compound & space group & functional & formation energy [eV/atom] \\
\hline
MgAlGeN3 & P21 & HSEsol & -1.0 \\
La1 Mg1 N4 P1 Sr1 & No. 82 & HSE06 & -1.0 \\
Mn1 N18 Nb35 & No. 1 & r2SCAN & -1.0 \\
Al1 In12 P13 & No. 146 & HSE06 & -0.4 \\
Ge2 Mo1 O7 & No. 8 & r2SCAN & -1.8 \\
C3 U1 Zr2 & No. 164 & r2SCAN & -0.8 \\
As2 Si1 Te4 & No. 166 & r2SCAN+D4 & 0.1 \\
La12 O24 Sn2 Sr1 Tc1 & No. 148 & HSEsol & -3.1 \\